{"formula": "Cu2S", "case": "slab model of the (001) surface, ≈8 Å thick, Cu → Li substitution at the outermost Cu sites", "xc": "DFT-r2SCAN", "calculated minimum direct energy gap [eV]": 0.724}
{"formula": "In2TeSe", "sg": "R3m", "case": "sheet, 1 layer", "xc": "HSE06@PBE", "calculated minimum direct energy gap [eV]": 1.747}
{"formula": "wurtzite AlP", "sg": "P6_3mc", "case": "(10-10) surface plane, 10.0-Å-thick slab", "experiment": "bulk AlP (F-43m): smallest direct gap = 3.6 eV (298 K, at zone centre)", "xc": "DFT-HSE06", "calculated minimum direct energy gap [eV]": 2.761}
{"formula": "ScInN2", "case": "slab model of the (110) surface, ~9 Å thick ({100} of the parent cubic lattice)", "xc": "DFT-PBEsol", "remark": "doubtful: the gap is so narrow that the bands may be crossed or inverted", "calculated minimum direct energy gap [eV]": 0.641}
{"formula": "ZrO2", "sg": "P42/nmc", "case": "(100) surface, 9.0 Å film", "experiment": "ZrO2 (tetragonal, P42/nmc): smallest direct gap = 5.87 eV (film, nanostructure, 5 nm layers in Al2O3 nanolaminate, Al2O3 absorption subtracted, optical transmission and reflection)", "xc": "DFT (LDA)", "calculated minimum direct energy gap [eV]": 3.040}
{"formula": "BiSbTe3", "sg": "R3m", "case": "sheet, 1 layer", "xc": "RPBE+D3", "calculated minimum direct energy gap [eV]": 1.110}
{"formula": "monoclinic GaAl2As2P", "sg": "Cm", "case": "(010) surface plane, 10.0-Å-thick slab", "xc": "AM05", "calculated minimum direct energy gap [eV]": 1.210}
{"formula": "CO2", "sg": "P3221", "case": "(0001) surface, 7.7 Å film", "xc": "HSE06@PBE", "calculated minimum direct energy gap [eV]": 7.753}